Computed values

Task: estimate the PBE0-D3(BJ) result for the gas-phase reaction ZnH(SiH3) → Zn(SiH3) + H.
Answer: reactant Zn-H distance to the leaving group 1.539 Å, overall Wiberg-Mayer bond order between the leaving ligand and the rest of the complex 0.49, relaxed force constant (1/compliance constant) of the scissile bond 211 N/m, sum of Bader atomic charges over the leaving ligand in the reactant -0.37 e and electronic bond dissociation energy without fragment relaxation 319 kJ/mol